Simulation summary

According to r2SCAN+U+rVV10, Cs2MnSnBr6 [Fm-3m, no. 225] has a shortest Mn–Br bond length of 2.67 Å, a shortest Sn–Br bond length of 2.90 Å and a shortest Cs–Br bond length of 3.94 Å.

According to r2SCAN, Gd2Ni3Si5 [Ibam, no. 72] has a g(EF) of 0.25 per eV per atom.

According to r2SCAN, Ba2LaIn3 [Cmmm, no. 65] has an average Bader charge of Ba of 1.12 e, an average Bader charge of La of 1.22 e and an average Bader charge of In of -1.15 e.

At the r2SCAN level, YAg2Au8 [C2/m] shows a volume per atom of 18.3 Å^3/atom.

According to r2SCAN+rVV10, tantalum disulfide [R-3m, no. 166] has an electric field gradient Vzz at Ta of -15.8 ×10²¹ V/m², a Ta quadrupolar asymmetry parameter ηQ of 0.00, an absolute value of eQV_zz/h at the tantalum nucleus of 1207 MHz, a highest nuclear quadrupole resonance frequency of tantalum of 259 MHz, an electric field gradient Vzz at S of -1.05 ×10²¹ V/m² and a S quadrupolar asymmetry parameter ηQ of 0.00.

According to r2SCAN, Mg4Ni5Sb4 [R3m, no. 160] has a Fermi-level DOS including spin-orbit effects of 0.45 per eV per atom.

At the r2SCAN + SOC level, Y2ScAlO6 [P2_1/c, no. 14] shows a spin splitting of the valence band of 0.00 meV, an α (VB spin splitting) of 0.00 eV Å, a conduction-electron spin splitting of 0.00 meV and a spin-splitting parameter α of the conduction band of 0.00 eV Å.

At the r2SCAN+U level, Ba5Co5O14 [C2, no. 5] shows an avg. Bader vol. (Ba) of 22.1 Å^3, an avg. Bader vol. (Co) of 7.7 Å^3 and an avg. Bader vol. (O) of 13.0 Å^3.